Relaxed structures from a DFT study of Be on Si's site at the 90° Shockley partial in Si (Fd-3m)

They can include metastable forms and reference structures, such as a clean host or a free molecule. Learned potentials proposed many of the starting structures, and made any amorphous part.

The defect in the dipole's cell (BeSi575), relaxed in r2SCAN:
576
Lattice="18.8602 -18.9094 0.0129 21.0645 18.9094 -0.0214 0 0 15.3992" pbc="T T T"
Si 19.645 -16.152 0.018
Si 21.833 -15.347 0.018
Si 15.057 -13.02 0.01
Si 21.738 -12.989 0.013
Si 17.281 -12.214 0.012
Si 23.924 -12.154 0.012
Si 10.541 -9.906 0.007
Si 17.255 -9.848 0.01
Si 23.901 -9.811 0.008
Si 19.482 -9.056 0.009
Si 19.517 -6.695 0.01
Si 26.133 -6.681 0.001
Si 8.261 -5.894 0.007
Si 15.064 -5.909 0.004
Si 21.746 -5.899 0.008
Si 28.346 -5.906 0.024
Si 28.394 -3.555 0.032
Si 34.825 -3.636 -0.003
Si 15.166 -3.538 0.003
Si 21.854 -3.54 0.009
Si 3.687 -2.759 0.019
Si 17.439 -2.76 0.005
Si 24.089 -2.744 0.003
Si 17.737 -0.408 0.013
Si 1.092 0.395 0.031
Si 19.976 0.397 -0.004
Si 20.256 2.747 0.006
Si 34.021 2.671 0.01
Si 7.341 2.793 0.001
Si 13.742 2.897 0.016
Si 22.505 3.542 0.006
Si 36.229 3.527 0.002
Si 15.95 3.609 0.006
Si 29.335 5.767 0.016
Si 16.012 5.946 0.01
Si 22.613 5.901 0.004
Si 31.578 6.586 -0.01
Si 18.224 6.71 0.004
Si 24.858 6.674 0.005
Si 24.891 9.04 0.003
Si 11.642 9.077 -0.009
Si 18.249 9.056 0.007
Si 13.848 9.839 0.025
Si 20.458 9.846 0
Si 27.128 9.819 0.011
Si 20.428 12.201 -0.001
Si 27.105 12.197 -0.001
Si 16.031 12.939 -0.007
Si 22.637 12.991 -0.005
Si 22.544 15.35 -0.006
Si 18.127 16.122 -0.004
Si 30.604 -2.796 0.145
Si 3.356 -0.399 0.08
Si 7.634 0.428 0.07
Si 13.829 12.178 0.058
Si 13.348 0.614 0.262
Si 31.192 -0.546 0.678
Si 11.134 0.618 1.254
Si 33.383 -0.606 1.688
Si 11.721 -3.434 1.804
Si 10.576 2.871 1.759
Si 16.328 -16.154 1.943
Si 18.529 -15.349 1.944
Si 18.417 -12.993 1.936
Si 25.024 -12.954 1.922
Si 13.886 -12.273 1.934
Si 20.626 -12.199 1.935
Si 13.888 -9.879 1.927
Si 20.595 -9.842 1.932
Si 27.187 -9.809 1.907
Si 9.428 -9.066 1.934
Si 16.127 -9.072 1.937
Si 29.405 -9.081 1.927
Si 22.804 -9.039 1.934
Si 29.402 -6.758 1.934
Si 9.436 -6.656 1.925
Si 16.164 -6.694 1.94
Si 22.834 -6.688 1.932
Si 18.411 -5.91 1.937
Si 25.05 -5.901 1.927
Si 11.686 -5.838 1.866
Si 4.839 -3.538 1.948
Si 18.517 -3.545 1.941
Si 25.143 -3.55 1.929
Si 33.764 -2.898 1.941
Si 20.769 -2.751 1.931
Si 14.056 -2.706 1.907
Si 21.043 -0.399 1.916
Si 27.621 -0.419 1.89
Si 23.312 0.393 1.869
Si 37.726 0.398 1.925
Si 23.604 2.743 1.927
Si 4.079 2.761 1.933
Si 16.962 2.757 1.936
Si 32.716 3.359 1.918
Si 19.188 3.545 1.933
Si 25.89 3.492 1.923
Si 6.229 3.612 1.904
Si 12.709 3.734 1.92
Si 32.711 5.775 1.913
Si 19.294 5.9 1.93
Si 25.976 5.865 1.925
Si 12.731 6.044 1.93
Si 28.242 6.611 1.946
Si 14.945 6.746 1.934
Si 21.518 6.695 1.928
Si 8.342 6.776 1.862
Si 28.262 9.013 1.933
Si 14.951 9.076 1.946
Si 21.555 9.054 1.928
Si 17.154 9.847 1.931
Si 23.781 9.843 1.925
Si 17.123 12.19 1.932
Si 23.759 12.207 1.924
Si 19.317 12.983 1.927
Si 25.983 13.004 1.924
Si 19.224 15.332 1.923
Si 21.409 16.14 1.918
Si 21.096 18.498 1.929
Si 31.59 -5.98 2.012
Si 27.359 -2.773 1.962
Si 7.063 -2.71 1.955
Si 14.528 -0.375 2.008
Si 4.486 0.414 2
Si 16.745 0.4 1.961
Si 30.348 2.66 1.998
Si 31.573 -3.644 2.086
Si 6.798 -0.341 2.105
Si 29.818 0.35 2.337
Si 11.234 -0.344 3.46
Si 34.275 0.34 3.697
Si 9.467 3.688 3.694
Si 26.088 -9.062 3.84
Si 12.773 -9.043 3.844
Si 12.792 -6.642 3.823
Si 10.662 -2.654 3.751
Si 24.298 -0.4 3.826
Si 36.581 -0.42 3.793
Si 1.113 0.404 3.849
Si 26.517 0.376 3.781
Si 33.982 2.703 3.822
Si 13.682 2.785 3.827
Si 22.51 3.54 3.85
Si 36.209 3.525 3.834
Si 22.622 5.904 3.849
Si 9.448 6.014 3.765
Si 31.603 6.618 3.847
Si 24.868 6.684 3.844
Si 24.908 9.058 3.845
Si 27.149 9.854 3.849
Si 27.148 12.246 3.843
Si 22.625 12.983 3.846
Si 22.528 15.339 3.843
Si 18.117 16.142 3.843
Si 19.651 -16.148 3.869
Si 21.836 -15.342 3.87
Si 15.062 -13.018 3.855
Si 21.732 -12.991 3.861
Si 17.285 -12.218 3.86
Si 23.925 -12.19 3.856
Si 10.545 -9.886 3.858
Si 17.261 -9.853 3.857
Si 23.889 -9.846 3.855
Si 19.485 -9.061 3.857
Si 19.521 -6.701 3.856
Si 26.094 -6.734 3.852
Si 28.308 -6.028 3.857
Si 15.053 -5.876 3.862
Si 21.745 -5.902 3.856
Si 8.326 -5.815 3.859
Si 28.333 -3.72 3.867
Si 34.827 -3.615 3.89
Si 15.128 -3.497 3.869
Si 21.851 -3.547 3.853
Si 8.315 -3.397 3.851
Si 3.663 -2.768 3.863
Si 24.077 -2.753 3.851
Si 17.42 -2.744 3.867
Si 3.344 -0.407 3.87
Si 17.721 -0.393 3.923
Si 13.429 0.425 3.9
Si 19.992 0.396 3.875
Si 20.262 2.748 3.858
Si 26.978 2.704 3.876
Si 7.295 2.895 3.856
Si 15.897 3.557 3.856
Si 29.347 5.814 3.906
Si 15.988 5.911 3.859
Si 18.204 6.688 3.852
Si 11.64 6.781 3.852
Si 18.237 9.038 3.851
Si 11.636 9.103 3.859
Si 13.851 9.833 3.874
Si 20.446 9.835 3.852
Si 13.837 12.161 3.905
Si 20.419 12.19 3.851
Si 16.024 12.955 3.867
Si 30.466 -2.855 4.033
Si 29.321 3.414 3.968
Si 7.707 0.604 4.122
Si 29.909 -0.608 4.545
Si 9.91 0.608 5.123
Si 27.694 -0.603 5.533
Si 10.445 2.854 5.627
Si 11.712 -3.44 5.737
Si 33.419 -0.43 5.721
Si 37.71 0.393 5.709
Si 8.354 6.755 5.715
Si 21.113 18.507 5.745
Si 16.301 -16.159 5.785
Si 18.509 -15.359 5.791
Si 18.412 -13 5.788
Si 25.021 -12.941 5.796
Si 13.937 -12.215 5.781
Si 20.62 -12.207 5.788
Si 20.587 -9.851 5.786
Si 13.913 -9.839 5.769
Si 27.193 -9.821 5.761
Si 9.429 -9.058 5.785
Si 16.148 -9.053 5.78
Si 22.794 -9.056 5.78
Si 29.398 -9.055 5.796
Si 9.435 -6.656 5.783
Si 16.181 -6.684 5.778
Si 22.818 -6.709 5.783
Si 29.397 -6.733 5.805
Si 31.602 -5.99 5.846
Si 18.425 -5.906 5.781
Si 25.028 -5.936 5.778
Si 11.681 -5.839 5.761
Si 4.825 -3.553 5.778
Si 25.092 -3.601 5.781
Si 18.533 -3.547 5.78
Si 27.301 -2.886 5.773
Si 33.709 -2.792 5.789
Si 7.035 -2.714 5.769
Si 14.018 -2.698 5.817
Si 20.784 -2.749 5.781
Si 21.065 -0.4 5.792
Si 4.326 0.407 5.821
Si 16.586 0.408 5.846
Si 23.305 0.406 5.775
Si 4.083 2.772 5.782
Si 16.947 2.752 5.785
Si 23.595 2.755 5.781
Si 19.18 3.539 5.778
Si 25.869 3.529 5.781
Si 32.857 3.501 5.782
Si 6.238 3.633 5.8
Si 12.656 3.589 5.754
Si 12.699 5.937 5.763
Si 19.289 5.898 5.777
Si 25.967 5.894 5.777
Si 32.78 5.874 5.771
Si 14.91 6.706 5.783
Si 21.517 6.687 5.773
Si 28.224 6.662 5.8
Si 14.932 9.049 5.798
Si 21.554 9.047 5.774
Si 28.255 9.046 5.781
Si 17.145 9.815 5.778
Si 23.779 9.834 5.771
Si 17.126 12.155 5.775
Si 23.754 12.197 5.767
Si 19.311 12.984 5.772
Si 25.975 12.992 5.766
Si 19.225 15.341 5.768
Si 21.412 16.144 5.767
Si 31.581 -3.668 5.905
Si 6.534 -0.377 5.881
Si 14.264 -0.335 5.947
Si 30.629 2.684 5.881
Si 31.236 0.38 6.186
Si 9.817 -0.375 7.308
Si 26.778 0.345 7.549
Si 10.412 -2.686 7.596
Si 24.456 -0.403 7.645
Si 34.525 0.369 7.605
Si 9.464 3.68 7.587
Si 9.44 6.005 7.642
Si 19.645 -16.152 7.716
Si 21.832 -15.347 7.718
Si 15.069 -13.004 7.713
Si 21.737 -12.989 7.713
Si 17.29 -12.207 7.715
Si 23.922 -12.157 7.712
Si 10.547 -9.876 7.714
Si 17.261 -9.841 7.712
Si 23.898 -9.814 7.709
Si 12.782 -9.061 7.696
Si 19.486 -9.052 7.711
Si 26.106 -9.029 7.687
Si 12.814 -6.675 7.674
Si 19.52 -6.691 7.712
Si 26.129 -6.689 7.703
Si 8.263 -5.893 7.709
Si 15.069 -5.9 7.705
Si 21.749 -5.898 7.71
Si 28.342 -5.918 7.725
Si 28.389 -3.572 7.736
Si 34.817 -3.636 7.684
Si 8.191 -3.517 7.698
Si 15.169 -3.533 7.704
Si 21.856 -3.538 7.711
Si 3.688 -2.76 7.718
Si 17.442 -2.756 7.705
Si 24.091 -2.745 7.704
Si 17.739 -0.406 7.713
Si 36.733 -0.416 7.663
Si 1.094 0.396 7.728
Si 19.979 0.398 7.697
Si 20.254 2.748 7.705
Si 27.02 2.705 7.668
Si 34.012 2.703 7.714
Si 7.341 2.792 7.701
Si 13.74 2.898 7.716
Si 29.332 3.437 7.737
Si 22.503 3.544 7.705
Si 36.225 3.54 7.702
Si 15.948 3.61 7.707
Si 29.352 5.832 7.712
Si 16.01 5.947 7.708
Si 22.611 5.902 7.701
Si 31.605 6.633 7.697
Si 11.643 6.75 7.684
Si 18.223 6.711 7.704
Si 24.854 6.679 7.702
Si 24.89 9.045 7.7
Si 11.641 9.075 7.694
Si 18.248 9.056 7.706
Si 13.847 9.837 7.727
Si 20.457 9.846 7.698
Si 27.125 9.831 7.706
Si 20.427 12.201 7.695
Si 27.104 12.204 7.696
Si 16.026 12.94 7.689
Si 22.636 12.992 7.694
Si 22.545 15.351 7.692
Si 18.114 16.13 7.69
Si 3.358 -0.4 7.779
Si 7.634 0.428 7.77
Si 13.827 12.172 7.761
Si 30.602 -2.834 7.865
Si 13.348 0.614 7.963
Si 31.14 -0.59 8.378
Si 11.134 0.618 8.955
Si 33.353 -0.613 9.364
Si 11.721 -3.432 9.506
Si 10.576 2.87 9.459
Si 16.329 -16.155 9.637
Si 18.53 -15.349 9.642
Si 18.418 -12.993 9.638
Si 25.025 -12.953 9.623
Si 13.888 -12.27 9.636
Si 20.627 -12.198 9.637
Si 13.889 -9.876 9.628
Si 20.596 -9.841 9.634
Si 27.188 -9.807 9.608
Si 9.429 -9.06 9.644
Si 16.128 -9.07 9.638
Si 29.405 -9.078 9.63
Si 22.805 -9.037 9.635
Si 29.404 -6.753 9.639
Si 9.437 -6.652 9.631
Si 16.165 -6.692 9.64
Si 22.837 -6.686 9.635
Si 18.412 -5.909 9.638
Si 25.053 -5.897 9.628
Si 11.687 -5.835 9.57
Si 4.84 -3.539 9.648
Si 18.519 -3.544 9.641
Si 25.146 -3.546 9.632
Si 33.761 -2.901 9.627
Si 14.057 -2.705 9.608
Si 20.771 -2.749 9.632
Si 21.05 -0.398 9.616
Si 27.616 -0.411 9.596
Si 23.323 0.394 9.571
Si 37.724 0.396 9.61
Si 23.615 2.744 9.617
Si 4.08 2.761 9.632
Si 16.962 2.758 9.636
Si 32.72 3.367 9.63
Si 19.189 3.545 9.633
Si 25.905 3.495 9.618
Si 6.229 3.613 9.604
Si 12.709 3.734 9.621
Si 32.713 5.783 9.62
Si 19.294 5.901 9.629
Si 25.978 5.871 9.614
Si 12.732 6.043 9.631
Si 28.236 6.639 9.644
Si 14.946 6.745 9.635
Si 21.518 6.695 9.627
Si 8.342 6.777 9.563
Si 28.258 9.03 9.627
Si 14.953 9.074 9.646
Si 21.556 9.055 9.626
Si 17.154 9.848 9.63
Si 23.781 9.843 9.624
Si 17.123 12.191 9.628
Si 23.759 12.207 9.622
Si 19.317 12.983 9.621
Si 25.983 13.004 9.624
Si 19.223 15.333 9.612
Si 21.408 16.14 9.615
Si 21.094 18.498 9.623
Si 31.596 -5.989 9.725
Si 27.361 -2.765 9.659
Si 7.063 -2.71 9.655
Si 14.528 -0.374 9.709
Si 4.487 0.414 9.699
Si 16.745 0.402 9.661
Si 30.353 2.688 9.74
Si 31.577 -3.657 9.805
Si 6.799 -0.342 9.805
Si 29.807 0.378 10.029
Si 11.234 -0.343 11.161
Si 34.283 0.309 11.374
Si 9.468 3.689 11.395
Si 12.766 -9.056 11.546
Si 26.1 -9.043 11.54
Si 12.79 -6.649 11.525
Si 10.66 -2.654 11.453
Si 24.311 -0.393 11.531
Si 36.59 -0.432 11.482
Si 1.114 0.403 11.544
Si 26.53 0.397 11.491
Si 33.99 2.667 11.519
Si 13.683 2.785 11.527
Si 22.519 3.539 11.545
Si 36.215 3.509 11.531
Si 22.625 5.903 11.546
Si 9.449 6.015 11.465
Si 24.872 6.681 11.542
Si 24.908 9.056 11.543
Si 20.42 12.19 11.547
Si 27.148 12.244 11.545
Si 22.627 12.982 11.545
Si 22.527 15.338 11.54
Si 18.126 16.134 11.537
Si 19.654 -16.147 11.567
Si 21.839 -15.339 11.569
Si 15.05 -13.035 11.557
Si 21.737 -12.986 11.561
Si 17.277 -12.226 11.562
Si 23.93 -12.182 11.557
Si 10.543 -9.904 11.566
Si 17.255 -9.86 11.558
Si 23.898 -9.835 11.556
Si 19.482 -9.064 11.559
Si 19.519 -6.703 11.557
Si 26.112 -6.708 11.553
Si 28.331 -5.986 11.56
Si 15.05 -5.881 11.563
Si 21.745 -5.901 11.557
Si 8.324 -5.815 11.562
Si 28.364 -3.661 11.573
Si 34.83 -3.612 11.579
Si 15.127 -3.5 11.57
Si 21.852 -3.545 11.554
Si 8.314 -3.397 11.553
Si 3.663 -2.769 11.563
Si 17.419 -2.746 11.567
Si 24.079 -2.747 11.551
Si 3.344 -0.408 11.568
Si 17.722 -0.394 11.622
Si 13.429 0.425 11.601
Si 19.994 0.396 11.573
Si 20.268 2.748 11.555
Si 27.003 2.731 11.567
Si 7.296 2.895 11.556
Si 15.898 3.557 11.557
Si 29.321 5.808 11.583
Si 15.99 5.911 11.559
Si 31.581 6.59 11.554
Si 18.206 6.688 11.552
Si 11.641 6.782 11.552
Si 18.239 9.038 11.55
Si 11.638 9.105 11.559
Si 13.856 9.828 11.578
Si 20.448 9.835 11.551
Si 27.15 9.851 11.552
Si 13.844 12.155 11.61
Si 16.029 12.954 11.564
Si 30.503 -2.776 11.742
Si 29.343 3.427 11.73
Si 7.707 0.604 11.821
Si 29.962 -0.469 12.283
Si 9.91 0.609 12.823
Si 27.724 -0.555 13.253
Si 10.445 2.855 13.327
Si 11.71 -3.444 13.437
Si 33.449 -0.445 13.422
Si 37.714 0.384 13.404
Si 8.357 6.76 13.414
Si 21.117 18.506 13.442
Si 16.304 -16.168 13.484
Si 18.513 -15.363 13.49
Si 18.409 -13.004 13.488
Si 25.024 -12.938 13.495
Si 13.882 -12.296 13.48
Si 20.62 -12.208 13.487
Si 13.881 -9.89 13.469
Si 20.587 -9.851 13.485
Si 27.196 -9.814 13.46
Si 9.424 -9.07 13.487
Si 16.125 -9.085 13.48
Si 22.797 -9.051 13.48
Si 29.402 -9.047 13.493
Si 9.433 -6.663 13.483
Si 16.166 -6.706 13.477
Si 22.823 -6.703 13.482
Si 29.402 -6.719 13.504
Si 31.608 -5.978 13.542
Si 18.414 -5.92 13.48
Si 25.035 -5.922 13.477
Si 11.678 -5.846 13.461
Si 4.824 -3.555 13.479
Si 18.527 -3.556 13.479
Si 25.104 -3.583 13.48
Si 20.778 -2.754 13.48
Si 27.312 -2.845 13.475
Si 33.731 -2.807 13.493
Si 7.033 -2.713 13.469
Si 14.016 -2.701 13.517
Si 21.063 -0.403 13.491
Si 4.325 0.408 13.52
Si 16.586 0.406 13.545
Si 23.302 0.405 13.474
Si 4.083 2.774 13.482
Si 16.95 2.751 13.484
Si 23.598 2.755 13.48
Si 32.786 3.265 13.473
Si 19.185 3.538 13.476
Si 25.872 3.522 13.479
Si 6.239 3.635 13.5
Si 12.657 3.589 13.453
Si 32.7 5.733 13.471
Si 12.701 5.937 13.462
Si 19.292 5.898 13.477
Si 25.966 5.888 13.478
Si 28.227 6.644 13.503
Si 14.913 6.703 13.484
Si 21.521 6.685 13.473
Si 14.936 9.045 13.5
Si 21.556 9.046 13.473
Si 28.252 9.031 13.485
Si 17.147 9.816 13.477
Si 23.782 9.83 13.471
Si 17.128 12.157 13.475
Si 23.754 12.195 13.467
Si 19.315 12.981 13.472
Si 25.976 12.989 13.468
Si 19.228 15.336 13.467
Si 21.415 16.142 13.466
Si 31.587 -3.645 13.6
Si 6.532 -0.376 13.581
Si 14.264 -0.337 13.646
Be 30.471 2.712 13.553
Si 31.365 0.527 13.927
Si 9.817 -0.375 15.007
Si 10.411 -2.687 15.294
Si 24.451 -0.403 15.347
Si 34.561 0.348 15.32
Si 26.765 0.36 15.259
Si 9.465 3.682 15.285
Si 9.44 6.007 15.34
Si 12.772 -9.081 15.393
Si 26.109 -9.023 15.385
Si 12.81 -6.687 15.371
Si 8.189 -3.517 15.396
Si 36.762 -0.427 15.369
Si 27.009 2.717 15.388
Si 29.329 3.354 15.363
Si 11.644 6.751 15.381
